ZnTi3B4 (P-6m2) was studied in r²SCAN, where its magnetization M equals 0.00 Bohr magnetons per atom.
naumannite (silver selenide) was studied in r²SCAN+rVV10, where its spectral width of the hyperbolic region equals 0.00 eV, its chroma in the L*a*b* color space equals 3, its color coordinate L* equals 70, its a* (+ red, − green) equals -1, its b* color value (+ yellow, − blue) equals -2 and its α_sol (flat surface) equals 63 %.